HSE06 on r²SCAN geometries run on amorphous In-Zn oxide (In:Zn = 1:1), In atom (bonded to 6 O; 2.98 Å from the defect) at an O vacancy holding two H (charge 0; as two H on metals; the missing O was bonded to 2 In and 1 Zn; nearest metals Zn at 1.9 Å, In at 2.0 Å, In at 2.1 Å, In at 3.1 Å and In at 3.4 Å) (remark: such values missed their lab check, which had only other elements; a learned potential made the glass; includes a lasting rearrangement of the glass) finished: nuclear quadrupole interaction constant C_Q(¹¹⁵In) = 110 MHz
r²SCAN + a Boltzmann size-effect model run on tetragonal Pd₅ZnP (space group P4/mmm, No. 123), J ⟂ [100] within the (001) surface plane, single crystal, Fuchs-Sondheimer-type diffuse surfaces with p = 0 (remark: not checked against measurements; its bulk resistivity comes from a calculation that missed its lab check) finished: thin-film resistivity at 295 K and 5 nm thickness = 25.7 μΩ·cm, thin-film resistivity at 295 K and 10 nm thickness = 19.7 μΩ·cm, thin-film resistivity at 295 K and 20 nm thickness = 16.3 μΩ·cm
HSE06 ΔSCF on r²SCAN geometries run on In-Ga-O in the amorphous phase (In:Ga at. ratio 1:1), O atom (neighbours In at 2.09 Å (which has 5 O), In at 2.09 Å (5 O), In at 2.15 Å (6 O); 2.42 Å from the defect) at an O vacancy (charge +2; the missing O was bonded to 3 In and 1 Ga; nearest metals Ga at 2.0 Å, In at 2.3 Å, In at 2.5 Å, In at 2.7 Å and In at 3.3 Å) (remark: not checked against measurements; a learned potential made the glass; without the cell's charged background, about 0.2 eV higher per unit of positive charge) finished: O 1s binding energy relative to the average for oxygen in the defect-free film = -0.16 eV
ωB97M-V//ωB97X-D3(BJ) run on gas-phase dissociative ionization e⁻ + NiPr → iPr + N⁺ + 2 e⁻, parent molecule: isopropylnitrene (remark: not checked against measurements) finished: reaction threshold energy from thermochemistry at 0 K = 17.67 eV
DFT-PBEsol run on single Ir adatom on Ir(111) with 25% of the surface-layer atoms replaced by Ti (remark: the same calculation in r2SCAN+rVV10 missed its lab check on metal adatoms; the added element's arrangement is assumed) finished: ΔE_ads from the free atom (negative = exothermic) = -6.730 eV
PBEsol at r²SCAN's lattice run on monoclinic InGaZnO₄ (space group P2/m, No. 10), aluminum-oxygen pair (Al_Zn–Oᵢ), Ga and Zn ordered in rows, charge +1, C1 symmetry, local vibrational mode: the highest of 4, mainly a stretch of O-O (remark: its lab check passed, but had no case like this) finished: harmonic frequency ω = 922 1/cm
optB88-vdW//rev-vdW-DF2 run on dissociation of adsorbed CH₃CNCH₃ into adsorbed CH₃NCCH₂ and H on Ru(101̄1) (remark: the same calculation in rev-vdW-DF2 missed its lab check) finished: barrier height from the adsorbed reactant to the transition state = 0.51 eV
DFT-HSE06 run on amorphous 5:1:6 indium-gallium-zinc oxide, O vacancy (charge +1; the missing O was bonded to 1 In, 1 Ga and 2 Zn; nearest metals Ga at 1.9 Å, In at 2.0 Å, Zn at 2.0 Å, Zn at 2.8 Å and Zn at 2.9 Å) (remark: not checked against measurements; a learned potential made the glass; it may ionize in a larger cell) finished: energy relative to the average of the two neighboring charge states (positive if this form is never stable) = 0.05 eV
PBEsol ΔSCF on r²SCAN+rVV10 geometries run on OH-terminated amorphous Al₂O₃ (7.2 OH nm⁻²), C atom (bonded to 2 H, O and C) of intact adsorbed SiMe3(OEt), θ = 0.90 nm⁻² (remark: not checked against measurements; one small patch, and a learned potential made the glass; the surface is metastable, as it has a lower form) finished: core-level C 1s binding-energy shift (relative to C bonded to 2 H, O and C in gaseous SiMe3(OEt)) = 0.20 eV
r²SCAN-D4//ωB97X-D3(BJ) run on the gas-phase dissociative electron attachment e⁻ + GaH2(OMe) → GaH(OMe)⁻ + H (remark: not checked against measurements) finished: reaction threshold energy from thermochemistry at 0 K = 1.82 eV
DFT-r2SCAN run on cubic Sc2O3 (space group Ia-3), interstitial F (remark: the guest may have taken a host atom's site; this charge state isn't settled) finished: nearest-neighbor F-Sc distance (charge state +3) = 2.13 angstrom
HSE06 ΔSCF on r²SCAN+rVV10 geometries run on bare tetragonal SrTiO3(001), SrO-ended, surface Sr atom (bonded to 8 O; 0.2 Å below the surface's top heavy atom; one of 8 alike) (remark: its lab check passed, but had no case like this; the real surface's full reconstruction is left out) finished: ΔBE(Sr 3d5/2) vs. the substrate peak = 0.89 eV
scalar-relativistic CCSD(T) run on isolated neutral Ar–Rh atom pair, state: lowest found, energy reference: free atoms (remark: not checked against measurements) finished: interaction energy ΔE_int at 0.7 Å = 509.0 eV, interaction energy ΔE_int at 0.8 Å = 302.9 eV, interaction energy ΔE_int at 0.9 Å = 181.9 eV, interaction energy ΔE_int at 1 Å = 112.8 eV, interaction energy ΔE_int at 1.1 Å = 72.12 eV, interaction energy ΔE_int at 1.2 Å = 46.87 eV
r²SCAN+rVV10 run on a 5-atom Cu cluster on bare monoclinic HfO2(-111), unreacted with the surface (remark: this method missed its lab check) finished: energy of the heaped or upright form less the flat-lying form = 0.59 eV
DFT-HSE06 run on B4 ZnO, ruthenium incorporated on the zinc sublattice, charge +3, spin 1/2, about Cs symmetry, nucleus: Zn with 4 O at 1.96 to 2.08 Å, 3.42 Å from the atom with the most spin finished: ⁶⁷Zn electric quadrupole coupling e²qQ/h = 14.7 MHz, asymmetry of the EFG tensor = 0.18, ∫(ρ↑ − ρ↓) dV over the atom's Voronoi cell = 0.006 electrons, integrated s spin density inside the atomic PAW sphere = 0.001 electrons, p-orbital spin population in the atom's PAW sphere = 0.003 electrons, d-orbital spin population in the atom's PAW sphere = 0.002 electrons
rev-vdW-DF2 run on the reaction H2* → 2 H* on Rh(111) precovered with 2.5 (EtCp) per nm², 1.57 nm² cell (remark: this method missed its lab check on clean surfaces' barriers) finished: ETS − E(separately adsorbed products) = 0.78 eV, apparent activation energy relative to the gas-phase reactant = -0.04 eV